DFT results

MnSr₅S₆ (#12) was studied in r2SCAN+rVV10, where its density-of-states mass of conduction electrons equals 1.1 m0, its electron effective density of states (Nc) at 300 K equals 2.9e+19 per cm³, its energy of the next same-spin conduction band above the lowest conduction band equals 0.43 eV, its effective hole mass equals 14 m0, its valence band DOS mass equals 8.3 m0 and its valence band effective density of states Nv at 300 K equals 6e+20 per cm³.
Within r2SCAN+rVV10, C₁₅H₁₂CrN₂O₂S₂ (#2) is found to have a density-of-states mass of conduction electrons of 6.4 m0, an electron effective density of states (Nc) at 300 K of 4.1e+20 per cm³, a splitting between the lowest and second-lowest conduction bands of 0.18 eV, a valence band DOS mass of 19 m0, a valence band effective density of states Nv at 300 K of 2e+21 per cm³ and an E(VB) − E(VB−1) of 0.00 eV.
Within r2SCAN+rVV10, K2AcScTe4 (P2/m) is found to have a density-of-states mass of conduction electrons of 1.3 m0, an electron effective density of states (Nc) at 300 K of 3.7e+19 per cm³, a splitting between the lowest and second-lowest conduction bands of 0.08 eV, an effective hole mass of 0.60 m0, a valence band DOS mass of 0.80 m0 and a valence band effective density of states Nv at 300 K of 1.8e+19 per cm³.
Within r2SCAN+U+rVV10, RhFeKCl₆ (#149) is found to have a density-of-states mass of conduction electrons of 9.0 m0, an electron effective density of states (Nc) at 300 K of 6.8e+20 per cm³, an energy of the next same-spin conduction band above the lowest conduction band of 0.03 eV, an exchange splitting between the conduction band minima of the two spin channels of 0.00 eV, an effective hole mass of 30 m0 and a valence band DOS mass of 14 m0.
C13H11N (P21) was studied in r2SCAN+rVV10, where its density-of-states mass of conduction electrons equals 4.6 m0, its electron effective density of states (Nc) at 300 K equals 2.5e+20 per cm³, its splitting between the lowest and second-lowest conduction bands equals 0.00 eV, its effective hole mass equals 12 m0, its valence band DOS mass equals 6.8 m0 and its valence band effective density of states Nv at 300 K equals 4.5e+20 per cm³.
Within r2SCAN+U, BiCrO3 (Pnma) is found to have a density-of-states mass of conduction electrons of 0.68 m0, an electron effective density of states (Nc) at 300 K of 1.4e+19 per cm³, an energy of the next same-spin conduction band above the lowest conduction band of 0.00 eV, an effective hole mass of 1.3 m0, a valence band DOS mass of 1.7 m0 and a valence band effective density of states Nv at 300 K of 5.7e+19 per cm³.
MgB2H6 (P1) was studied in r²SCAN, where its density-of-states mass of conduction electrons equals 3.5 m0, its electron effective density of states (Nc) at 300 K equals 1.6e+20 per cm³, its splitting between the lowest and second-lowest conduction bands equals 0.21 eV, its valence band DOS mass equals 17 m0, its valence band effective density of states Nv at 300 K equals 1.8e+21 per cm³ and its E(VB) − E(VB−1) equals 0.03 eV.
U₇K₂O₂₂ (#55) was studied in r²SCAN, where its density-of-states mass of conduction electrons equals 26 m0, its electron effective density of states (Nc) at 300 K equals 3.3e+21 per cm³, its splitting between the lowest and second-lowest conduction bands equals 0.00 eV, its effective hole mass equals 6.9 m0, its valence band DOS mass equals 7.8 m0 and its valence band effective density of states Nv at 300 K equals 5.4e+20 per cm³.
Within r²SCAN, NbAmRa₂O₆ (#225) is found to have a density-of-states mass of conduction electrons of 7.4 m0, an electron effective density of states (Nc) at 300 K of 5.1e+20 per cm³, an energy of the next same-spin conduction band above the lowest conduction band of 0.56 eV, an exchange splitting between the conduction band minima of the two spin channels of 0.83 eV, an effective hole mass of 2.4 m0 and a valence band DOS mass of 4.3 m0.
Within r²SCAN, MgBaHF₃ (#63) is found to have a density-of-states mass of conduction electrons of 2.5 m0, an electron effective density of states (Nc) at 300 K of 9.6e+19 per cm³, a splitting between the lowest and second-lowest conduction bands of 0.58 eV, an effective hole mass of 1.8 m0, a valence band DOS mass of 2.9 m0 and a valence band effective density of states Nv at 300 K of 1.3e+20 per cm³.
Sr₂SeBr₂ (#166) was studied in r2SCAN+rVV10, where its density-of-states mass of conduction electrons equals 2.0 m0, its electron effective density of states (Nc) at 300 K equals 6.9e+19 per cm³, its splitting between the lowest and second-lowest conduction bands equals 1.44 eV, its effective hole mass equals 2.0 m0, its valence band DOS mass equals 3.8 m0 and its valence band effective density of states Nv at 300 K equals 1.9e+20 per cm³.
Within r²SCAN, SrV2O6 (C2/c) is found to have a density-of-states mass of conduction electrons of 5.7 m0, an electron effective density of states (Nc) at 300 K of 3.4e+20 per cm³, a splitting between the lowest and second-lowest conduction bands of 0.00 eV, an effective hole mass of 11 m0, a valence band DOS mass of 14 m0 and a valence band effective density of states Nv at 300 K of 1.3e+21 per cm³.
AlMn₂YSr₂O₇ (#46) was studied in r2SCAN+U, where its density-of-states mass of conduction electrons equals 0.60 m0, its electron effective density of states (Nc) at 300 K equals 1.2e+19 per cm³, its energy of the next same-spin conduction band above the lowest conduction band equals 0.00 eV, its effective hole mass equals 4.3 m0, its valence band DOS mass equals 11 m0 and its valence band effective density of states Nv at 300 K equals 9.7e+20 per cm³.
Within r²SCAN, Cr₃AlMn₂Se₈ (#166) is found to have a density-of-states mass of conduction electrons of 0.97 m0, an electron effective density of states (Nc) at 300 K of 2.4e+19 per cm³, an energy of the next same-spin conduction band above the lowest conduction band of 0.01 eV, an exchange splitting between the conduction band minima of the two spin channels of 0.18 eV, an effective hole mass of 1.2 m0 and a valence band DOS mass of 1.5 m0.
RbK2AgBr4 (Cmcm) was studied in r2SCAN+rVV10, where its density-of-states mass of conduction electrons equals 0.44 m0, its electron effective density of states (Nc) at 300 K equals 7.2e+18 per cm³, its splitting between the lowest and second-lowest conduction bands equals 0.34 eV, its effective hole mass equals 3.0 m0, its valence band DOS mass equals 3.8 m0 and its valence band effective density of states Nv at 300 K equals 1.9e+20 per cm³.
Fr2Ga2SeS3 (P1) was studied in r2SCAN+rVV10, where its density-of-states mass of conduction electrons equals 0.48 m0, its electron effective density of states (Nc) at 300 K equals 8.3e+18 per cm³, its splitting between the lowest and second-lowest conduction bands equals 0.34 eV, its effective hole mass equals 2.8 m0, its valence band DOS mass equals 3.9 m0 and its valence band effective density of states Nv at 300 K equals 1.9e+20 per cm³.
Within r2SCAN+rVV10, C₁₀H₉I₃N₂ (#2) is found to have a density-of-states mass of conduction electrons of 2.4 m0, an electron effective density of states (Nc) at 300 K of 9.5e+19 per cm³, a splitting between the lowest and second-lowest conduction bands of 0.00 eV, an effective hole mass of 2.8 m0, a valence band DOS mass of 5.0 m0 and a valence band effective density of states Nv at 300 K of 2.8e+20 per cm³.
Pd₃BaNa₄F₁₂ (#204) was studied in r²SCAN, where its density-of-states mass of conduction electrons equals 50 m0, its electron effective density of states (Nc) at 300 K equals 8.8e+21 per cm³, its splitting between the lowest and second-lowest conduction bands equals 0.00 eV, its effective hole mass equals 14 m0, its valence band DOS mass equals 12 m0 and its valence band effective density of states Nv at 300 K equals 1e+21 per cm³.
Within r2SCAN+U+rVV10, TiTlK₂Cl₆ (#2) is found to have a density-of-states mass of conduction electrons of 5.1 m0, an electron effective density of states (Nc) at 300 K of 2.9e+20 per cm³, an energy of the next same-spin conduction band above the lowest conduction band of 0.01 eV, an exchange splitting between the conduction band minima of the two spin channels of 0.59 eV, an effective hole mass of 5.2 m0 and a valence band DOS mass of 5.2 m0.
Within r²SCAN, Pd₄Ti₂HfSb₄ (#121) is found to have a density-of-states mass of conduction electrons of 3.7 m0, an electron effective density of states (Nc) at 300 K of 1.8e+20 per cm³, a splitting between the lowest and second-lowest conduction bands of 0.00 eV, an effective hole mass of 0.89 m0, a valence band DOS mass of 2.1 m0 and a valence band effective density of states Nv at 300 K of 7.8e+19 per cm³.
Ba₂ZnScB₃O₉ (#2) was studied in r²SCAN, where its density-of-states mass of conduction electrons equals 0.70 m0, its electron effective density of states (Nc) at 300 K equals 1.5e+19 per cm³, its splitting between the lowest and second-lowest conduction bands equals 0.36 eV, its effective hole mass equals 13 m0, its valence band DOS mass equals 14 m0 and its valence band effective density of states Nv at 300 K equals 1.3e+21 per cm³.
Within r²SCAN, CuCa₂O₂I (#166) is found to have a density-of-states mass of conduction electrons of 2.6 m0, an electron effective density of states (Nc) at 300 K of 1.1e+20 per cm³, a splitting between the lowest and second-lowest conduction bands of 1.50 eV, an effective hole mass of 2.1 m0, a valence band DOS mass of 2.8 m0 and a valence band effective density of states Nv at 300 K of 1.1e+20 per cm³.
Within r2SCAN+rVV10, RhHgRbCl₆ (#149) is found to have a density-of-states mass of conduction electrons of 12 m0, an electron effective density of states (Nc) at 300 K of 1e+21 per cm³, a splitting between the lowest and second-lowest conduction bands of 0.02 eV, an effective hole mass of 7.9 m0, a valence band DOS mass of 14 m0 and a valence band effective density of states Nv at 300 K of 1.3e+21 per cm³.
demicheleite-(Cl) (bismuth sulfochloride) was studied in r2SCAN+rVV10, where its density-of-states mass of conduction electrons equals 1.1 m0, its electron effective density of states (Nc) at 300 K equals 2.9e+19 per cm³, its splitting between the lowest and second-lowest conduction bands equals 0.39 eV, its effective hole mass equals 0.94 m0, its valence band DOS mass equals 1.5 m0 and its valence band effective density of states Nv at 300 K equals 4.8e+19 per cm³.